{"compound": "amorphous gallium zinc oxide with an atomic Ga:Zn ratio of 1:1", "system": "Ga atom (bonded to 5 O; to 4 O without the defect; 2.49 Å from the defect) at interstitial H (charge +1; as a hydroxyl; nearest metals Zn at 2.5 Å, Ga at 2.5 Å, Ga at 2.5 Å, Ga at 2.6 Å and Zn at 2.8 Å)", "method": "DFT (r2SCAN)", "remark": "not checked against measurements; a learned potential made the glass; includes a lasting rearrangement of the glass; without the cell's charged background, about 0.2 eV higher per unit of positive charge; with the core hole its sign may differ", "initial-state ΔBE(Ga 1s) vs. the Ga mean in the defect-free film [eV]": 0.00, "Ga 1s BE shift (initial state only, same atom, defective minus pristine) [eV]": 0.10}